Calculated properties

r2SCAN+rVV10 gives a surface Cu atom (bonded to 9 Cu, and to Cl of the adsorbate; 0.1 Å above the adsorbate-free surface's top heavy atom; one of 3 alike) beside the adsorbed product of the step HfCl4 → HfCl3* + Cl* on bare (111)-oriented copper surface (adsorbate coverage of 1.14 per nm²) (remark: the product may have lower forms) a shortest bond length Cu-Cu of 2.48 Å, a longest bond length Cu-Cu of 2.61 Å and a bond length Cu-Cl (to the adsorbate) of 2.36 Å.